Task: estimate the PBE result for ZrHfCr$_{2}$N$_{4}$ (Cmmm, No. 65).
Answer: unit-cell parameter a 6.268 Å, unit-cell edge length b 8.776 Å, lattice parameter c 3.130 Å, ρ 8.289 g/cm^3, nearest-neighbor distance averaged over all atoms 2.190 Å and shortest Zr nearest-neighbour distance 2.209 Å

Task: estimate the PBE result for Fe2Pt3MnNi2 (Pmm2) (remark: not the ground state).
Answer: magnetic moment 1.48 μ_B/atom

Q: What does PET-OMat-S (machine-learned potential) give for BeGeP$_{2}$ (I$\bar{4}$2d, No. 122)?
A: The volume is 17.7 A^3/atom.

Task: estimate the r2SCAN result for Ti$_{3}$PbSr$_{2}$O$_{9}$ (P4/mmm, No. 123) (-0.5% biaxial strain in the (001) plane).
Answer: unit-cell parameter a 3.902 Å, lattice parameter c 11.81 Å, ρ 6.187 g/cm^3, nearest-neighbor distance averaged over all atoms 2.114 Å, shortest Ti nearest-neighbour distance 1.951 Å and d$_{max}$ from Ti to its first coordination shell 1.987 Å

Q: What does PBE+U give for Ga$_{9}$Fe$_{2}$Eu (P6/mmm, No. 191)?
A: The enthalpy of formation is -0.26 eV per atom.

Q: What does MS2 give for RePdAs (P-62m)?
A: The computed VBM–CBM gap is 0.00 eV.

Measurements on unstrained SiC (15R, R3m) find a = 3.079 Å and a density of 3.21 g/cm³.
Q: What does PBEsol give for 15R-SiC (+1% uniaxial strain along [0001])?
A: The unit-cell parameter a is 3.077 Å, the lattice parameter c is 38.18 Å, the ρ is 3.190 g/cm^3, the nearest-neighbor distance averaged over all atoms is 1.888 Å, the shortest Si nearest-neighbour distance is 1.887 Å and the d$_{max}$ from Si to its first coordination shell is 1.909 Å.

Q: What does PBE+U give for cubic perovskite TiSrO$_{3}$ (remark: doubtful)?
A: The hole effective mass (harmonic mean over directions) is 1.133 m₀.